First-principles data

According to PET-OMat-S (machine-learned potential), NiCo$_{2}$Si$_{6}$ (Cmcm) has an E$_{f}$ of -0.44 eV/atom.

At the DFT (r2SCAN) level, Sn$_{3}$Pd$_{3}$Cu$_{2}$Au$_{4}$ (P3m1) shows an E$_{f}$ of 0.05 eV/atom.

At the DFT (PBEsol) level, vacancy-ordered double perovskite cesium hexachlorotitanate shows an E$_{f}$ of -1.92 eV/atom. In the lab, it shows a formation enthalpy of -1797 kJ/mol.

According to MACE-MPA-0 (machine-learned potential), InCd$_{2}$AgSe$_{4}$ (Cm) has an E$_{f}$ of -0.52 eV/atom.

According to AM05, Ge$_{2}$CO$_{6}$ (C222) has an E$_{f}$ of -1.22 eV/atom.

At the DFT (r2SCAN) level, TaTiCSi (R3m) shows an E$_{f}$ of -0.61 eV/atom.

At the DFT (PBEsol) level, CuGe$_{2}$ (I4/mcm) (started as Fmmm) shows an E$_{f}$ of 0.10 eV/atom.

According to rev-vdW-DF2, MoW$_{3}$S$_{8}$ (P$\bar{6}$m2) (remark: doubtful: it includes the strain energy of another functional's geometry) has an E$_{f}$ of -0.98 eV/atom.

According to DFT (PBEsol), AlBiO$_{3}$ (R$\bar{3}$) has an E$_{f}$ of -2.16 eV/atom.

At the DFT (PBEsol) level, LiVP3O10H (C2) shows an E$_{f}$ of -2.13 eV/atom.

At the DFT (PBE) level, LuYLa$_{2}$O$_{6}$ (Pm) (remark: doubtful) shows an E$_{f}$ of -3.42 eV/atom.

According to PET-OMat-S (machine-learned potential), RePtSe$_{4}$ (P3m1) (remark: doubtful: it includes the strain energy of another functional's geometry) has an E$_{f}$ of -0.15 eV/atom.

At the MACE-MPA-0+D3(BJ) (machine-learned potential) level, AlGaSb$_{2}$ (Pmn2$_{1}$) shows an E$_{f}$ of -0.10 eV/atom.

At the rVV10 level, Ge$_{2}$BiSbTe$_{5}$ (P1) (P1 order with 33% unlike pairs) (remark: doubtful: it includes the strain energy of another functional's geometry) shows an E$_{f}$ of -0.09 eV/atom.

According to SevenNet-0 (machine-learned potential), Mo$_{2}$WN$_{3}$ (P$\bar{6}$m2) has an E$_{f}$ of -0.40 eV/atom.

At the DFT (LDA) level, SiSn (P6$_{3}$mc) (remark: doubtful: it includes the strain energy of another functional's geometry) shows an E$_{f}$ of 0.16 eV/atom.

At the DFT (PBE) level, LiNbO$_{3}$ (lithium niobate) (C2/m) (remark: doubtful: it includes the strain energy of another functional's geometry) shows an E$_{f}$ of -2.50 eV/atom. When LiNbO3 (R3c) is measured, the formation enthalpy is -1338 kJ/mol, or -2.774 eV/atom.

According to DFT (PBE), SiO$_{2}$ (silica) (I4$_{1}$/amd) has an E$_{f}$ of -2.57 eV/atom. When SiO2 (phase not stated) is measured, the formation enthalpy is -911 kJ/mol (298 K, crystalline).

According to DFT (PBE), Ga$_{2}$MgP$_{2}$ (P6$_{3}$/mmc) has an E$_{f}$ of -0.39 eV/atom.

According to optB88-vdW, BiAlMg$_{14}$ (P$\bar{6}$m2) (remark: doubtful: it includes the strain energy of another functional's geometry) has an E$_{f}$ of -0.01 eV/atom.

At the SevenNet-0 (machine-learned potential) level, OsZrCa$_{3}$O$_{7}$ (I4mm) shows an E$_{f}$ of -2.45 eV/atom.

At the SCAN level, GaBN$_{2}$ (P3m1) shows an E$_{f}$ of -0.49 eV/atom.

At the rev-vdW-DF2 level, Hf1 Sn1 Te4 (P2/m) shows an E$_{f}$ of -0.43 eV/atom.

According to DFT (PBE), m-hafnia has an E$_{f}$ of -3.57 eV/atom. As measured, it has a formation enthalpy of -1144.7 kJ/mol (monoclinic, 298 K).

At the PET-OMat-S (machine-learned potential) level, FeMn$_{2}$CSn (P4/mmm) shows an E$_{f}$ of -0.04 eV/atom.

According to DFT (PBEsol), Al$_{2}$NP (P3m1) has an E$_{f}$ of -0.73 eV/atom.

At the PBE+D3(BJ) level, MoTiS4 (P-3m1) shows an E$_{f}$ of -1.13 eV/atom.

According to MS2, Co$_{6}$WTa (P$\bar{6}$m2) (remark: doubtful: it includes the strain energy of another functional's geometry) has an E$_{f}$ of -0.16 eV/atom.

According to DFT (PBE), ZrTiBa$_{2}$O$_{6}$ (P4/mmm) (remark: doubtful: it includes the strain energy of another functional's geometry) has an E$_{f}$ of -3.16 eV/atom.

According to DFT (PBE), MnZnSe2 (R3m) (remark: not the ground state) has an E$_{f}$ of -0.54 eV/atom.

According to PET-OMat-S (machine-learned potential), Al$_{4}$As$_{2}$NSb (Pm) has an E$_{f}$ of -0.39 eV/atom.

According to MACE-MPA-0+D3(BJ) (machine-learned potential), ZnSnO$_{3}$ (zinc metastannate) (R3m) has an E$_{f}$ of -1.61 eV/atom.